Calculated properties

r2SCAN+D3(BJ) run on C4H10N2S4 [P21/c, No. 14], at 6 GPa finished: lowest optical phonon at the zone centre (negative if imaginary) = 55.51 cm⁻¹
r2SCAN run on Co2 Li1 Zr2 [Immm, No. 71], -2% uniaxial strain along [010] finished: reflectance at 589 nm = 55.38 %, refractive index at 589 nm = 3.347, extinction coefficient at 589 nm = 3.333, refractive index at 193 nm = 0.848, extinction coefficient at 193 nm = 2.271
HSE06 run on Ge1 Li1 Nb1 Ru1 [F-43m, No. 216], on the lattice of LiNbRuSi finished: calculated smallest direct gap = 2.009 eV
HSE06 run on ScPb2TaO6 [P4/mbm] finished: volume = 13.4 Å³ per atom
HSE06 run on Ba2 Bi1 O6 Ru1 [Fm-3m, No. 225] (remark: not the ground state) finished: formation energy = -1.89 eV per atom
r2SCAN+D4 run on Al2InGaSe2S2 [P1] finished: calculated band gap = 1.90 eV
PBEsol run on Ag3 Ir1 Pt4 [P3m1, No. 156], +0.5% biaxial strain in the (0001) plane (remark: doubtful) finished: net magnetic moment = 0.03 μB per atom
HSE06+D3 run on C6H4BrNO3 [P21/c, No. 14], at 3 GPa finished: mean electron effective mass = 1.59 electron masses
PET-OMat-S (machine-learned potential) run on C3 Hf2 N4 Zr5 [R3m, No. 160], at 12 GPa finished: volume = 11.8 Å³ per atom
r2SCAN run on Ru2FeAl [Fm-3m], spins parallel finished: net magnetic moment = 0.81 μB per atom
PET-OMAD-S+D3(BJ) (machine-learned potential) run on Cd2 In1 Li1 Se4 [I-42m, No. 121] finished: volume = 25.9 Å³ per atom
HISS run on Al1 Cr1 [Fd-3m, No. 227], +3% biaxial strain in the (110) plane, other dimensions held finished: calculated smallest direct gap = 1.901 eV, largest spin moment on one atom = 3.471 μB
LDA run on WPtTe4 [P2/m] (remark: doubtful: it includes the strain energy of another functional's geometry) finished: formation energy = -0.03 eV per atom
rMS-RPBEl run on MoAu4 [C2/m], -1% biaxial strain in the (010) plane finished: density of states within about 0.4 eV of the Fermi level = 0.669 states/eV per atom, largest spin moment on one atom = 1.623 μB
HSE06 run on W2 Zr3 [I4/mmm, No. 139], -0.8% uniaxial strain along [001] finished: calculated band gap = 0.00 eV
BEEF-vdW run on HoCo3Cu2 [P6/mmm] finished: net magnetic moment = 1.28 μB per atom
PBEsol run on Mg1 Ni2 Te3 [P6322, No. 182], -1.6% biaxial strain in the (0001) plane finished: volume = 19.9 Å³ per atom
HSE06 run on Ba6 Bi2 K3 O3 Sb1 [C2/m, No. 12] finished: mean electron effective mass = 0.16 electron masses
HSE06 run on ordered Sn0.5Si0.5O2 [P312, No. 149], P312 order with 12% unlike pairs finished: formation energy = -2.13 eV per atom
r2SCAN run on Au1 Cu1 Pd2 Zn1 [Cmcm, No. 63] finished: volume = 14.4 Å³ per atom
HSE06 run on C2 Tc1 U1 [Pnma, No. 62], +3% shear strain between [001] and [100] finished: calculated band gap = 0.00 eV
r2SCAN run on Hg3 Pb1 S1 Se3 [P3m1, No. 156], -3% biaxial strain in the (0001) plane finished: energy relative to the unstrained cell = 12.91 meV/atom, mean in-plane stress, positive in tension = -2.238 GPa
r2SCAN run on Li2 Nb1 O8 Ti3 [P4332, No. 212] finished: volume = 10.8 Å³ per atom
r2SCAN run on Ge1 O5 Sc2 [C2/c, No. 15] (remark: without LO-TO splitting) finished: highest zone-center phonon frequency = 848 cm⁻¹